DFT results

GGA-PBEsol gives BiLi2NbO6 in R-3, no. 148 (+1.5% axial strain along [0001] at fixed cross-section) a directional harmonic mean hole mass ⟨1/mh*⟩⁻¹ of 2.005 m_0, an energy difference ΔE with respect to the unstrained lattice of 1.329 meV/atom and a uniaxial stress (+ tensile, − compressive) of 3.041 GPa.